WC predicts that CoCu in P3m1 has a density of states within about 0.2 eV of the Fermi level of 0.713 states/eV per atom, a spin polarisation near the Fermi level of -51.85 % and a largest spin moment on one atom of 1.649 μB.

PW91 predicts that CoCu2Al3 in Fmm2 (at a pressure of 5 GPa) has a density of states within about 0.2 eV of the Fermi level of 0.468 states/eV per atom.

LDA (VWN) gives BaAu4Bi2 in R-3m a density of states within about 0.2 eV of the Fermi level of 0.346 states/eV per atom.

DFT (LDA) predicts that TaTiC2 in P4/mmm has a density of states within about 0.2 eV of the Fermi level of 0.297 states/eV per atom and a mean Fermi velocity of 6.928 10⁵ m/s.

DFT-r2SCAN gives WMoIrPt in Pmm2 (+2% strain along the [001] axis, no transverse cell relaxation) a density of states within about 0.2 eV of the Fermi level of 0.487 states/eV per atom, a mean Fermi velocity of 5.597 10⁵ m/s, an energy relative to the unstrained cell of 10.26 meV/atom and a uniaxial stress, positive in tension of 10.51 GPa.

DFT-PBEsol gives PdCuAuSn in F-43m (at a pressure of 5 GPa) a density of states within about 0.2 eV of the Fermi level of 0.344 states/eV per atom and a mean Fermi velocity of 9.624 10⁵ m/s.

LAK gives WN in I4/mmm a density of states within about 0.2 eV of the Fermi level of 0.373 states/eV per atom.

DFT (LDA) predicts that SbAl3N4 in P-43m has a density of states within about 0.2 eV of the Fermi level of 0.340 states/eV per atom.

DFT-PBEsol predicts that ε-TaN in P-62m (biaxially strained by +2% in the (0001) plane) (remark: doubtful: the k-mesh, or the interpolation on it, may be too coarse) has a density of states within about 0.2 eV of the Fermi level of 0.099 states/eV per atom.

optB88-vdW gives Ir2ZnSi2 in P-3m1 (biaxially strained by +1.5% in the (0001) plane, cell otherwise fixed) a density of states within about 0.2 eV of the Fermi level of 0.324 states/eV per atom.

DFT (LDA) gives CuAs2 in Pnnm a density of states within about 0.2 eV of the Fermi level of 0.392 states/eV per atom.

DFT-r2SCAN predicts that Co2Ni2GeSi3 in Pm has a density of states within about 0.2 eV of the Fermi level of 0.333 states/eV per atom.

AM05 predicts that AuGaSeTe in R3m (+0.5% biaxial strain in the (0001) plane) has a density of states within about 0.2 eV of the Fermi level of 0.176 states/eV per atom, a mean Fermi velocity of 3.380 10⁵ m/s, an energy relative to the unstrained cell of 0.477 meV/atom and a mean in-plane stress, positive in tension of 0.551 GPa.

DFT (LDA) predicts that Ti2CS2 in I4/mmm (biaxially strained by +1% in the (001) plane, cell otherwise fixed) (remark: doubtful) has a density of states within about 0.2 eV of the Fermi level of 0.296 states/eV per atom.

PW91 predicts that NbWO4 in Cmmm (biaxially strained by +2% in the (001) plane) has a density of states within about 0.2 eV of the Fermi level of 0.515 states/eV per atom.

DFT-PBEsol predicts that Pd2SeTe in P-6m2 has a density of states within about 0.2 eV of the Fermi level of 0.546 states/eV per atom.

optB86b-vdW predicts that Ti2VCN2 in Imm2 has a density of states within about 0.2 eV of the Fermi level of 0.461 states/eV per atom.

DFT-PBEsol gives orthorhombic CrB (biaxially strained by +1.6% in the (001) plane, cell otherwise fixed) a density of states within about 0.2 eV of the Fermi level of 0.710 states/eV per atom, a mean Fermi velocity of 3.247 10⁵ m/s, an energy relative to the unstrained cell of 9.600 meV/atom and a mean in-plane stress, positive in tension of 11.46 GPa.

optB88-vdW gives Ga4Sb3P in P-43m a density of states within about 0.2 eV of the Fermi level of 0.020 states/eV per atom.

rVV10 predicts that MoSbF in P-6m2 has a density of states within about 0.2 eV of the Fermi level of 0.784 states/eV per atom, a spin polarisation near the Fermi level of 45.13 % and a largest spin moment on one atom of 1.758 μB.

PBE+SOC predicts that AgNiAsBr in R3m (at a pressure of 4.5 GPa) has a density of states within about 0.2 eV of the Fermi level of 0.616 states/eV per atom and a mean Fermi velocity of 3.435 10⁵ m/s.

WC predicts that bcc Cr (remark: doubtful) has a density of states within about 0.2 eV of the Fermi level of 0.706 states/eV per atom and a mean Fermi velocity of 5.231 10⁵ m/s.

DFT-PBEsol predicts that TaVS8 in P422 has a density of states within about 0.2 eV of the Fermi level of 0.323 states/eV per atom.

DFT-r2SCAN predicts that In2PSb in R3m (uniaxial strain ε = -1.5% along [0001]) has a density of states within about 0.2 eV of the Fermi level of 0.023 states/eV per atom.